| crystal | space group | system | method | remark | result |
|---|---|---|---|---|---|
| BN (boron nitride) | F$\bar{4}$3m | glide on (111) with slip vector 1/2[1$\bar{1}$0], shuffle-set slip, 10×10²⁰ conduction electrons per cubic centimeter | DFT (r2SCAN) | not checked against measurements | unstable stacking-fault energy, also relaxed sideways 6389 mJ/m²; fractional slip displacement at the energy maximum, with lateral as well as normal relaxation 0.5 |
| TiSi2 | Cmcm | slip by [10-1] on (010), between atomic planes 1.58 Å apart, axes a < c < b | DFT (r2SCAN) | not checked against measurements | γ$_{us}$ (normal relaxation only) 1866 mJ/m²; normalised shear displacement at the peak of the γ-line, out-of-plane relaxation only 0.25; theoretical shear strength from the maximum slope of the γ-surface slip path, with relaxation only perpendicular to the slip plane 23.93 GPa |
| AlAs (aluminum arsenide) | F$\bar{4}$3m | glide on (111) with slip vector 1/2[1$\bar{1}$0], shuffle set | DFT (r2SCAN) | not checked against measurements | γ$_{us}$ (normal relaxation only) 1260 mJ/m²; normalised shear displacement at the peak of the γ-line, out-of-plane relaxation only 0.5; theoretical shear strength from the maximum slope of the γ-surface slip path, with relaxation only perpendicular to the slip plane 10.50 GPa |
| W | Im-3m | slip by 1/2[1-11] on (110), under 2% tensile biaxial strain in the plane | LDA on r2SCAN geometries | not checked against measurements | γ$_{us}$ (normal relaxation only) 1836 mJ/m² |
| TiAl (titanium aluminide) | P4/mmm | glide on (111) with slip vector 1/2[1$\bar{1}$0] | LDA on r2SCAN geometries | not checked against measurements | unstable stacking-fault energy, also relaxed sideways 538 mJ/m² |
| CdS (cadmium sulphide) | F$\bar{4}$3m | glide on (111) with slip vector 1/6[11$\bar{2}$], glide-set slip | DFT (r2SCAN) | not checked against measurements | γ$_{us}$ (normal relaxation only) 613 mJ/m²; normalised shear displacement at the peak of the γ-line, out-of-plane relaxation only 0.5; theoretical shear strength from the maximum slope of the γ-surface slip path, with relaxation only perpendicular to the slip plane 8.51 GPa; generalized stacking fault energy (GSFE) at the end of the slip path, relaxed only normal to the fault plane -9.7 mJ/m² |
| ZnO (zinc(II) oxide) | P6$_{3}$mc | glide on (0001) with slip vector 1/3[1$\bar{1}$00], slip between the narrowly spaced planes (glide set), 10×10²⁰ conduction electrons per cubic centimetre | HSE06 on r2SCAN geometries | not checked against measurements | γ$_{us}$ (normal relaxation only) 1002 mJ/m²; generalized stacking fault energy (GSFE) at the end of the slip path, relaxed only normal to the fault plane 71.6 mJ/m² |
| Y | P63/mmc | slip by 1/3[-12-10] on (10-11) | PBEsol on r2SCAN geometries | not checked against measurements | γ$_{us}$ (normal relaxation only) 438 mJ/m² |
| NbC (niobium monocarbide) | Fm$\bar{3}$m | glide on (111) with slip vector 1/6[$\bar{1}$$\bar{1}$2] | RPBE on r2SCAN geometries | not checked against measurements | γ$_{us}$ (normal relaxation only) 1505 mJ/m²; generalized stacking fault energy (GSFE) at the end of the slip path, relaxed only normal to the fault plane 708 mJ/m² |
| GaP (gallium(III) phosphide) | F$\bar{4}$3m | glide on (111) with slip vector 1/2[1$\bar{1}$0], shuffle set, 3% compressive strain normal to the slip plane, including work against the constant normal stress | HSE06 on r2SCAN geometries | not checked against measurements | unstable stacking-fault energy, also relaxed sideways 1423 mJ/m² |
| NiSi$_{2}$ (nickel disilicide) | Fm$\bar{3}$m | [100](001) slip, 1.39 Å between the planes across the cut, 3% out-of-plane tensile strain, constant-stress enthalpy including the work term of the normal load | LDA on r2SCAN geometries | not checked against measurements | unstable stacking-fault energy, also relaxed sideways 1450 mJ/m² |
| BeTe | F-43m | slip by 1/2[1-10] on (111), in the glide set | DFT (r2SCAN) | not checked against measurements | γ$_{us}$ (normal relaxation only) 2668 mJ/m²; normalised shear displacement at the peak of the γ-line, out-of-plane relaxation only 0.5; theoretical shear strength from the maximum slope of the γ-surface slip path, with relaxation only perpendicular to the slip plane 23.93 GPa |
| Ni3Si | Pm-3m | slip by 1/6[11-2] on (111), between atomic planes 2.00 Å apart | RPBE on r2SCAN geometries | not checked against measurements; the energy rises all the way to the end | γ$_{us}$ (normal relaxation only) 604 mJ/m² |
| ZnSe | F-43m | slip by 1/6[11-2] on (111), in the glide set, beside an intrinsic fault, as in twinning | PBEsol on r2SCAN geometries | not checked against measurements | unstable stacking-fault energy with the perfect crystal as zero, atoms relaxed only normal to the slip plane 760 mJ/m²; generalized stacking fault energy (GSFE) at the end of the slip path, referenced to the perfect crystal, relaxed only normal to the fault plane 18.4 mJ/m² |
| CdSe (cadmium selenide) | F$\bar{4}$3m | glide on (111) with slip vector 1/2[1$\bar{1}$0], glide-set slip | PBEsol on r2SCAN geometries | not checked against measurements | γ$_{us}$ (normal relaxation only) 1920 mJ/m² |
| GaN (gallium(III) nitride) | F$\bar{4}$3m | glide on (111) with slip vector 1/6[11$\bar{2}$], glide set, on the plane adjacent to a pre-existing intrinsic stacking fault, as in twinning | PBEsol on r2SCAN geometries | not checked against measurements | unstable stacking-fault energy with the perfect crystal as zero, atoms relaxed only normal to the slip plane 1755 mJ/m²; generalized stacking fault energy (GSFE) at the end of the slip path, referenced to the perfect crystal, relaxed only normal to the fault plane -47.5 mJ/m² |
| CuAu | P4/mmm | glide on (111) with slip vector 1/2[10$\bar{1}$] | LDA on r2SCAN geometries | not checked against measurements | γ$_{us}$ (normal relaxation only) 316 mJ/m²; generalized stacking fault energy (GSFE) at the end of the slip path, relaxed only normal to the fault plane 179 mJ/m² |
| InP (indium(III) phosphide) | F$\bar{4}$3m | glide on (111) with slip vector 1/2[1$\bar{1}$0], shuffle plane, 2% in-plane biaxial compression | LDA on r2SCAN geometries | not checked against measurements | unstable stacking-fault energy, also relaxed sideways 754 mJ/m² |
| InAs | F-43m | slip by 1/6[11-2] on (111), in the glide set, under 2% tensile biaxial strain in the plane | HSE06 on r2SCAN geometries | not checked against measurements; the cell has little or no gap | γ$_{us}$ (normal relaxation only) 976 mJ/m²; generalized stacking fault energy (GSFE) at the end of the slip path, relaxed only normal to the fault plane 36.1 mJ/m² |
| Os (osmium) | P6$_{3}$/mmc | glide on (10$\bar{1}$0) with slip vector 1/3[$\bar{1}$2$\bar{1}$0] | LDA on r2SCAN geometries | not checked against measurements | γ$_{us}$ (normal relaxation only) 1632 mJ/m² |
| CuAl$_{2}$ (copper dialuminide) | I4/mcm | glide on (121) with slip vector 1/2[1$\bar{1}$1], slip between atomic layers separated by 1.17 Å | RPBE on r2SCAN geometries | not checked against measurements | γ$_{us}$ (normal relaxation only) 872 mJ/m² |
| CoSi$_{2}$ (cobalt disilicide) | Fm$\bar{3}$m | glide on (111) with slip vector 1/2[1$\bar{1}$0], interlayer gap 1.54 Å at the cut, pre-compressed by 3% along the slip-plane normal, stress held constant and its work counted | RPBE on r2SCAN geometries | not checked against measurements | γ$_{us}$ (normal relaxation only) 1568 mJ/m² |
| BeSe (beryllium selenide) | F$\bar{4}$3m | glide on (111) with slip vector 1/2[1$\bar{1}$0], shuffle set | PBEsol on r2SCAN geometries | not checked against measurements | unstable stacking-fault energy, also relaxed sideways 1213 mJ/m² |
| Ti (titanium) | P6$_{3}$/mmc | glide on (10$\bar{1}$0) with slip vector 1/3[$\bar{1}$2$\bar{1}$0], 2% biaxial tensile strain in the plane | RPBE on r2SCAN geometries | not checked against measurements | γ$_{us}$ (normal relaxation only) 392 mJ/m² |
| TiGe2 | Fddd | slip by [010] on (001), between atomic planes 2.19 Å apart, axes b < a < c | RPBE on r2SCAN geometries | not checked against measurements | γ$_{us}$ (normal relaxation only) 1342 mJ/m² |
| Ge (germanium) | Fd$\bar{3}$m | glide on (111) with slip vector 1/2[1$\bar{1}$0], shuffle set, 3% compressive strain normal to the slip plane, including work against the constant normal stress | LDA on r2SCAN geometries | not checked against measurements | unstable stacking-fault energy, also relaxed sideways 1149 mJ/m² |
| SiC (silicon carbide) | P6$_{3}$mc | glide on (0001) with slip vector 1/3[2$\bar{1}$$\bar{1}$0], 4H stacking, shuffle-type plane, 10×10²⁰ valence-band holes per cubic centimetre | DFT (r2SCAN) | not checked against measurements | unstable stacking-fault energy, also relaxed sideways 3946 mJ/m²; fractional slip displacement at the energy maximum, with lateral as well as normal relaxation 0.5 |
| BP | F-43m | slip by 1/2[1-10] on (111), in the shuffle set | PBEsol on r2SCAN geometries | not checked against measurements | unstable stacking-fault energy, also relaxed sideways 3275 mJ/m² |
| V$_{2}$AlC (vanadium aluminum carbide) | P6$_{3}$/mmc | glide on (01$\bar{1}$0) with slip vector 1/3[2$\bar{1}$$\bar{1}$0], slip between atomic layers separated by 0.83 Å | PBEsol on r2SCAN geometries | not checked against measurements | unstable stacking-fault energy, also relaxed sideways 2845 mJ/m² |
| NiAl (nickel monoaluminide) | Pm$\bar{3}$m | glide on (110) with slip vector 1/2[1$\bar{1}$1] | DFT (r2SCAN) | not checked against measurements | unstable stacking-fault energy, also relaxed sideways 811 mJ/m²; fractional slip displacement at the energy maximum, with lateral as well as normal relaxation 0.47 |
| Cu$_{3}$Au | Pm$\bar{3}$m | glide on (001) with slip vector 1/2[110], slip between atomic layers separated by 1.87 Å | RPBE on r2SCAN geometries | not checked against measurements | γ$_{us}$ (normal relaxation only) 575 mJ/m²; generalized stacking fault energy (GSFE) at the end of the slip path, relaxed only normal to the fault plane 23.2 mJ/m² |
| Ir (iridium) | Fm$\bar{3}$m | glide on (111) with slip vector 1/2[1$\bar{1}$0] | PBEsol on r2SCAN geometries | not checked against measurements | γ$_{us}$ (normal relaxation only) 1329 mJ/m² |